Calculated properties

We ran PBE0-D3(BJ)//ωB97X-D3(BJ) on Pt(CH2CHCH2)2 + Si2H6 → Pt(CH2CHCH2)2(SiH3)2 (gas phase, oxidative addition) (remark: the same calculation in ωB97M-V missed its lab check on activation energies) and found that its activation enthalpy at 298 K (from separated reactants, singlet path) is 34.4 kJ/mol.

We ran r2SCAN+rVV10+SOC on Si on B's site in free-standing monolayer h-BN (remark: such values missed their lab check) and found that its transition level above valence band (+1/0) is 1.05 eV, its transition level relative to the vacuum level (+1/0) is -4.99 eV, its transition level above valence band (0/-1) is 3.90 eV and its transition level relative to the vacuum level (0/-1) is -2.14 eV.

When the isolated neutral Os–Os diatomic system (lowest electronic state found, relative to the separate atoms) is calculated with scalar-relativistic r2SCAN (remark: not checked against measurements; lacks spin-orbit coupling, which matters here), the interaction energy (1.8 Å apart) is -1.288 eV and the interaction energy (2 Å apart) is -3.841 eV.

We ran ωB97M-V//ωB97X-D3(BJ) on the gas-phase DEA pathway from TaO(NH2)3 to the fragment anion NH2⁻ and its neutral counterpart TaO(NH2)2 (remark: not checked against measurements) and found that its thermochemical threshold energy at 0 K is 3.79 eV.